Calculated properties

- GaZn2La (P6_3/mmc): r2SCAN meta-GGA La 5d PDOS at EF (states/eV/La atom) 0.37, La 4f PDOS at EF (states/eV/La atom) 0.072, Zn 3d PDOS at EF (states/eV/Zn atom) 0.006, Ga 4s PDOS at EF (states/eV/Ga atom) 0.048, Ga 4p PDOS at EF (states/eV/Ga atom) 0.17
- C10H8Br2CdN2 (C2/c): r2SCAN+rVV10 energy above the hull (EAH) 190 meV atom⁻¹, atomisation energy per atom 4.91 eV atom⁻¹, calculated density 2.57 g/cm³
- alpha'-Sr2SiO4 (Pnma): r2SCAN shifted to the HSE06 gap direct optical absorption onset E_onset at 1 μm⁻¹ 6.74 eV, calculated absorption edge offset above Eg 0.50 eV, direct optical absorption onset E_onset at 10 μm⁻¹ 7.47 eV, absorption coefficient at 589 nm from direct transitions 0.00 per μm, maximum theoretical PV efficiency for a 0.5-micrometer-thick absorber (direct absorption only) 0.0 %
- Sr3Ga2Se6O18 (R-3c): r2SCAN meta-GGA Ga 4s PDOS per atom integrated over occupied states 0.5, centroid of the occupied Ga 4s PDOS (E_VBM = 0) -6.72 eV, Ga 4p PDOS per atom integrated over occupied states 0.8, centroid of the occupied Ga 4p PDOS (E_VBM = 0) -4.63 eV, Se 4p PDOS per atom integrated over occupied states 2.1, centroid of the occupied Se 4p PDOS (E_VBM = 0) -4.69 eV
- ZrBa2H8 (Pnma): r2SCAN meta-GGA me* 2.50 m_0
- CsV(SO4)2 (P-3): HSE06 hybrid DFT calculated Eg (direct) 3.45 eV
- Zn11Pr3 (Immm): r2SCAN meta-GGA DOS at the Fermi level 0.45 per eV per atom
- Ra2AlCmO5 (P21/m): r2SCAN meta-GGA electron mass 5° off the [101] direction 0.29 m_0, electron mass parallel to the b-axis 0.42 m_0, electron mass 4° off the [10−1] direction 0.48 m_0
- RhPdNiS4 (Imma): r2SCAN meta-GGA reflectivity (450 nm) 47 %, reflectivity (550 nm) 44 %, reflectivity (633 nm) 46 %, reflectivity (650 nm) 46 %
- Sc4Mg5Zr (P4/mmm): r2SCAN meta-GGA (remark: metallic, and in good metals electrons carry most of the heat) B/G 1.81, longitudinal wave velocity 5.84 km/s, vt 3.29 km/s, Debye-averaged speed of sound 3.66 km/s, T_Debye 384 K, lower limit of lattice thermal conductivity 0.86 W m⁻¹ K⁻¹
- La2Ir3AuGa4 (P-4m2): r2SCAN meta-GGA Drude plasma frequency 3.87 eV, root-mean-square Fermi velocity 4.07 ×10⁵ m/s, resistivity–mean free path product (ρλ) 14.2 ×10⁻¹⁶ Ω m², ωp,min 2.55 eV, maximum Drude plasma frequency 4.39 eV, best-axis ρλ 11.3 ×10⁻¹⁶ Ω m²
- CrMgO3 (P-1): r2SCAN+U spontaneous magnetization 0.48 T